First-principles data

formula	space group	system	theory	remark	result
rhombohedral Ru2Co3Si10	R-3m, #166	P = 5 GPa	LAK	-	density of states within about 0.4 eV of the Fermi level 0.352 states/eV per atom
LuHI2	P63/mmc	-	HSE06+D3	doubtful: the cell may not be fully relaxed	lattice constant c 15.77 Å; density 6.826 g/cm³
orthorhombic Co2Ni3Cu2Al7	Amm2, #38	biaxial ε∥ = -3%, (010) plane	r2SCAN meta-GGA	-	volume 11.4 Å³/atom
monoclinic Au3Ni4In2	C2/m, #12	-	DFT (PBEsol)	-	energy of formation -0.07 eV/atom
monoclinic Fe2S3	P2_1/m, #11	-	DFT-LDA	doubtful: it includes the strain energy of another functional's geometry	energy of formation -0.71 eV/atom
trigonal FeGe2C6P6	P-31m, #162	-	rVV10	-	shear modulus (Hill average) 11.47 GPa; Young's modulus (Hill average) 30.38 GPa; Poisson's ratio (Hill average) 0.325; longitudinal speed of sound in a polycrystal 4.175 km/s; transverse speed of sound in a polycrystal 2.127 km/s
trigonal Pd2AuAgSn4	P-3m1, #164	-	PET-OMat-S (machine-learned potential)	-	volume 22.4 Å³/atom
AgAlGeS4	P1	-	PET-MAD-S 1.6 (machine-learned potential)	-	bulk modulus 33 GPa
rhombohedral CsClF2	R-3m, #166	-	DFT (PBEsol)	without LO-TO splitting	top optical phonon 454 cm-1
Hf3SnSe7Te	P3m1	-	rev-vdW-DF2	-	lattice constant a 3.783 Å; lattice constant c 25.20 Å; density 7.098 g/cm³; mean distance to the nearest neighbour 2.711 Å
orthorhombic Na2ZnBr4	Cmmm, #65	-	PET-OMat-S (machine-learned potential)	without LO-TO splitting	top optical phonon 193 cm-1
CoCu5	Cmmm	at 5 GPa	DFT (PBEsol)	-	calculated band gap 0.00 eV
trigonal ScBiH2ClI3	P3m1, #156	-	DFT-LDA	-	mean electron mass 0.74 m_e
tetragonal YHfIr2	P4/mmm, #123	-	SOGGA	-	energy of formation -0.82 eV/atom
ScFeO3	R-3c	-	r2SCAN meta-GGA	-	volume 10.7 Å³/atom
tetragonal BaSrCo4P8	P4/mmm, #123	biaxial ε∥ = +1%, (001) plane	DFT-LDA	-	density of states within about 0.4 eV of the Fermi level 0.551 states/eV per atom; mean in-plane stress, positive in tension 2.351 GPa
tetragonal BaAuP	I-4m2, #119	-	HSE06 hybrid DFT	-	elastic constant C33 129.2 GPa; elastic constant C44 25.39 GPa; Poisson's ratio (Hill average) 0.284; longitudinal speed of sound in a polycrystal 3.600 km/s; transverse speed of sound in a polycrystal 1.976 km/s; elastic Debye temperature 222.2 K
hexagonal Ca3PdGa3Sn2	P-62m, #189	-	PET-MAD-S 1.6 (machine-learned potential)	-	volume 22.8 Å³/atom
HfZr2S2Te4	Cm	+2.4% biaxial strain in the (001) plane	r²SCAN+D3(BJ)	-	calculated smallest direct gap 0.451 eV
monoclinic GaSb3S3Te3	Pm, #6	[010] axis strained by -1.5%, remaining dimensions unchanged	MS-B86bl	-	calculated band gap 0.00 eV
A15 Zr3Au	Pm-3n	-1% biaxial strain in the (110) plane	r2SCAN meta-GGA	-	density of states within about 0.2 eV of the Fermi level 0.964 states/eV per atom; energy relative to the unstrained cell 2.536 meV/atom; mean in-plane stress, positive in tension -2.017 GPa
ScAgAlSn	Pmmm	-	revTPSS	-	calculated band gap 0.00 eV
monoclinic Pb5S2Se2Te	C2/m, #12	[010] axis strained uniaxially by -1.5%	PET-OMAD-S (machine-learned potential)	-	volume 28.0 Å³/atom
monoclinic Cd4S3Se	Pm, #6	-	r2SCAN meta-GGA	-	volume 26.3 Å³/atom